First-principles data

N12 run on Bi3 Sb2 Sc1 Te9 [P3m1], neutral copper interstitial (Cu(i)), 45-atom cell finished: calculated largest spacing between adjacent energy levels near the Fermi level = 0.446 eV, calculated highest occupied to lowest unoccupied eigenvalue gap = 0.000 eV
DFT-HSE06 run on S2 Sn1 [R-3m] finished: calculated largest spacing between adjacent energy levels near the Fermi level = 2.284 eV, calculated highest occupied to lowest unoccupied eigenvalue gap = 2.284 eV [measured: S2 Sn1 (hexagonal, P-3m1): band gap 2.22 eV (300 K)]
DD-PBE0 run on W3Se2Te4 [P-6m2] finished: calculated largest spacing between adjacent energy levels near the Fermi level = 0.598 eV, calculated highest occupied to lowest unoccupied eigenvalue gap = 0.598 eV
r2SCAN+D3(BJ) run on ordered Ga0.125Al0.875P0.875As0.125 [Cm] finished: calculated largest spacing between adjacent energy levels near the Fermi level = 1.797 eV, calculated highest occupied to lowest unoccupied eigenvalue gap = 1.797 eV
DFT-HSE06 run on RbKNaSb [P-3m1] finished: calculated largest spacing between adjacent energy levels near the Fermi level = 0.875 eV, calculated highest occupied to lowest unoccupied eigenvalue gap = 0.875 eV
evGW@r2SCAN run on antifluorite Mg2C, cobalt-for-magnesium substitution (Co(Mg)), 1 in 32 finished: calculated largest spacing between adjacent energy levels near the Fermi level = 0.567 eV, calculated highest occupied to lowest unoccupied eigenvalue gap = 0.567 eV
DFT-HSE06 run on Ag1 Cu1 Ga1 In1 Se4 [I-4], cadmium-for-copper substitution (Cd(Cu)), 1 in 4 finished: calculated largest spacing between adjacent energy levels near the Fermi level = 0.861 eV, calculated highest occupied to lowest unoccupied eigenvalue gap = 0.000 eV
M08-SO run on Cl5 Nb1 Rb2 Se1 [I4mm], molybdenum-for-niobium substitution (Mo(Nb)), 1 in 4 finished: calculated largest spacing between adjacent energy levels near the Fermi level = 4.579 eV, calculated highest occupied to lowest unoccupied eigenvalue gap = 4.579 eV, net magnetic moment of the simulation cell (spin only) = 1 μ_B, max. atomic spin moment ms = 1.402 μ_B
DFT-HSE06 run on Ag2HgSnSe4 [Pmn21], In substituting for Ag, 1 in 8 finished: calculated largest spacing between adjacent energy levels near the Fermi level = 0.457 eV, calculated highest occupied to lowest unoccupied eigenvalue gap = 0.457 eV
DFT-HSE06 run on SbTeSe [C2/m] finished: calculated largest spacing between adjacent energy levels near the Fermi level = 0.584 eV, calculated highest occupied to lowest unoccupied eigenvalue gap = 0.584 eV
DFT-HSE06 run on Ca2 O3 V1 [C2/m], neutral missing oxygen atom (Va(O)) (next to 3 Ca and 3 V), 48-atom cell finished: calculated largest spacing between adjacent energy levels near the Fermi level = 2.663 eV, calculated highest occupied to lowest unoccupied eigenvalue gap = 2.663 eV, net magnetic moment of the simulation cell (spin only) = 0.000 μ_B, max. atomic spin moment ms = 2.390 μ_B
optB86b-vdW run on Ni4 Sb4 Ti1 Zr2 [I-42m], lead-for-antimony substitution (Pb(Sb)) (site 1 of 2), 1 in 12 finished: calculated largest spacing between adjacent energy levels near the Fermi level = 0.287 eV, calculated highest occupied to lowest unoccupied eigenvalue gap = 0.000 eV